Q: What does GGA-PBEsol give for RuPSe (space group P21/c)?
A: The Debye temperature from elastic constants is 510.9 K.

Q: What does GGA-PBEsol give for Li₃Lu₂ScS₆ (space group #162) (remark: without LO-TO splitting)?
A: The highest optical phonon frequency at Γ is 381 cm-1.

Task: estimate the PET-OMAD-S+D3(BJ) (machine-learned potential) result for KAg2InCl6 (space group R-3) (remark: without LO-TO splitting).
Answer: highest optical phonon frequency at Γ 269 cm-1

Q: What does GGA-PBEsol give for LiMgAuSe₂ (space group #49)?
A: The bulk modulus B_0 is 30 GPa.